Simulation summary

crystal, space group, functional, net spin moment [μB per atom]
Mo₃Co₃Pt₂, Pmm2, MN15-L, 0.71
Ag₂FeCuBi₂O₈, P4̄, r²SCAN, 0.25